Crystal  Case  Theory  Remark  Result
amorphous Al2O3 between TiN(001) electrodes  O atom (bonded to 3 Al at 1.80 to 2.02 Å and 1 Ti at 2.10 Å; 2.0 Å into the amorphous Al2O3 from the electrode's outer plane) in a stack  PBEsol ΔSCF on r²SCAN geometries  atoms' shifts narrowly missed their lab check; one small model of the interface; the stack has a lower, rebuilt form; the shift's zero is unsure by a few tenths of an eV  O 1s XPS chemical shift referenced to the average binding energy of amorphous Al₂O₃ sites 3 to 5.5 Å from the metal -0.78 eV; O 1s binding energy shift due to initial-state effects, relative to the mean over O atoms in the amorphous Al₂O₃ lying 3 to 5.5 Å from the metal -0.10 eV; final-state (relaxation) component of the O 1s chemical shift referenced to the mean peak position in amorphous Al₂O₃ at 3 to 5.5 Å from the metal -0.68 eV
amorphous indium gallium oxide with an atomic In:Ga ratio of 3:1  In atom (bonded to 6 O; to 5 O without the defect; 3.92 Å from the defect) at interstitial H (charge -1; as H on metal; nearest metals Ga at 1.5 Å, In at 2.3 Å, In at 2.5 Å, In at 3.3 Å and Ga at 3.4 Å)  LAK on r²SCAN geometries  such values missed their lab check, which had only other elements; a learned potential made the glass; usually not the lowest form at this charge; includes a lasting rearrangement of the glass  C_Q(¹¹⁵In) -289 MHz